compound, symmetry, observed, theory, computed band-gap energy [eV]
NaFe2IO6, "R3, no. 146", -, DFT-HSE06, 3.3
zincblende ZnTe, -, "band gap 2.26 eV (cubic, 300 K)", DD-RSH-CAM, 2.4
TiTe, P-6m2, -, HSEsol+SOC, 0.0
CsKH2S2, "Pm, no. 6", -, DFT-HSE06, 4.1